{"compound": "FeB-type TiSi(010) surface", "system": "film thickness 3.6 Å", "method": "r2SCAN", "density of states within about 0.2 eV of the Fermi level [states/eV per atom]": 0.620}
{"compound": "KMgH3", "space_group": "No. 221", "system": "barium replacing potassium, substitution level 1/8", "method": "optB88-vdW", "remark": "doubtful", "net spin moment of the cell [μB]": 0.333, "largest spin moment on one atom [μB]": 0.024}
{"compound": "LiTa2S4", "space_group": "No. 164", "system": "nanosheet, 2L", "method": "r2SCAN", "work function [eV]": 5.91}
{"compound": "ZnGeN2", "space_group": "No. 160", "system": "aluminum replacing zinc, substitution level 1/7", "method": "PBE", "substitution energy [eV]": -2.60}